Calculated properties

Crystal  Symmetry  System  Method  Result
Na3SF  Im-3  -  r²SCAN  magnetization M 0.00 μB/atom
Hg3(BF4)2S2  I-4  -  HSE06+D3  formation energy per atom -1.90 eV/atom
Zn3Be10S13  P63  -  r²SCAN  electron density-of-states effective mass 2.19 mₑ; m*_DOS,h 1.73 mₑ; minimum energy separation to the next conduction band for states near the CBM 0.06 eV; minimum directional electron effective mass 0.71 mₑ; electron effective mass in the heaviest direction 0.79 mₑ; energy separation between the CBM and the opposite-spin conduction band edge 0.00 eV
K4NaInS4  I222  -  HSE06  calculated band gap E_g 3.54 eV
CrNb4Te4  I4/m  spin-unpolarized  r²SCAN  formation energy per atom -0.39 eV/atom
ordered Ga0.2Al0.8As  I-4  start: r²SCAN  G0W0 from r2SCAN  minimum direct G0W0 band gap (r2SCAN starting point) 2.91 eV; ΔE_g (direct minus fundamental, G0W0 from r²SCAN) 0.51 eV
Fe5B6  Cmmm  -  r²SCAN  formation energy per atom -0.19 eV/atom
IrSb2  Pa-3  -  r2SCAN+rVV10  formation energy per atom -0.28 eV/atom